Simulation summary

tetragonal CsCdAs in P4/nmm was studied in DFT (r2SCAN), where its volume equals 31.9 Å³ per atom. rhombohedral RuPt in R3̄m was studied in DFT (r2SCAN), where its volume equals 14.4 Å³ per atom. cubic LaRh₄Hg in F4̄3m was studied in MACE-MPA-0 (machine-learned potential), where its volume equals 18.6 Å³ per atom. cubic Mg₄Te₃SO₁₆ in P4̄3m was studied in DFT (r2SCAN), where its volume equals 24.4 Å³ per atom.